First-principles data

We ran GGA-PBEsol on LiIBr2 (P63/mmc, hexagonal) and found that its volume per atom is 30 Å³ per atom.
When Co2Fe3 (C2/m, monoclinic) (+2.4% biaxial (001) strain at constant perpendicular cell length) is calculated with PBEsol+DMFT, the largest long-lived d-shell local moment in the paramagnetic state is 2.238 Bohr magnetons and the max. d-shell μ_inst is 2.601 Bohr magnetons.
We ran r²SCAN+D4 on Rb2LiInBr2Cl4 (P-1, triclinic) (remark: doubtful) and found that its reciprocal of the direction-averaged inverse hole effective mass is 2.078 m₀.
We ran DD-PBE0 on KAsF6 (R-3, rhombohedral) (+3% uniaxial deformation along [0001]) and found that its calculated bandgap energy is 12.4 eV.